Simulation summary

crystal & symmetry & case & functional & result \\
\hline
Ti₂GaN & P6₃/mmc, no. 194 & - & isotropic Eliashberg theory in r2SCAN & superconducting Tc within the isotropic approximation to Eliashberg theory 0.0 K \\
Mn3Sn2 & Pnma & (201) surface & r²SCAN & E_vac − EF 4.29 eV \\
In₂SnSe₄ & C2/m, no. 12 & - & HSE06 with spin-orbit coupling where it matters, averaged at 300 K, over all directions & average hole effective mass (HSE06) 0.28 m_0 \\
K₂AuGa & R3m, no. 160 & - & r²SCAN & photon-energy span of the optically clear window above the lowest-lying plasmon mode 0.25 eV; width of the photon-energy range with indefinite permittivity 1.67 eV; CIELAB chroma 4; L* value 77; a* value 2; yellowness (b*) 3 \\